Calculated properties

| formula | symmetry | theory | bulk modulus [GPa] | experiment |
|---|---|---|---|---|
| Nb | Im3̄m, No. 229 | PBEsol | 183 | bulk modulus 173.03 GPa (low-temperature limit) |